Simulation summary

We ran r2SCAN+U on yttrium cobaltite (P21/m, monoclinic) and found that its magnetic moment is 0.00 Bohr magnetons per atom.
When Cu3PdSi4O12 (Pmma, orthorhombic) is calculated with r2SCAN+U+rVV10, the cell volume per atom is 11.5 Å³/atom.
When aluminium phosphide (Pbca, orthorhombic) (gap: HSE06, wavelength: 589, thickness: 500) is calculated with r2SCAN with independent particles and HSE06's gap, where absorption reaches 1 per μm (remark: 0.71 eV above the gap), the optical absorption edge taken at α = 1 μm⁻¹ is 3.44 eV.
When the aluminum fluoride Al2F7 (R3m, rhombohedral) is calculated with r²SCAN, the cell volume per atom is 12.5 Å³/atom.
We ran r²SCAN on the zirconium telluride Zr25Te48 (P3, trigonal) and found that its modulus of rigidity is 21 GPa and its tensile modulus is 50 GPa.
When Hf2Te3 (I-4m2) is calculated with rev-vdW-DF2, the density is 8.22 g/cm3 and the density of states at the Fermi level is 0.752 per eV per atom.
We ran r²SCAN on Pd3AsS5 (P212121, orthorhombic) and found that its heat of formation is -0.32 eV/atom.
We ran r2SCAN+rVV10 on the yttrium thorium nitride YThN2 (R-3m, rhombohedral) and found that its cell volume per atom is 15.9 Å³/atom.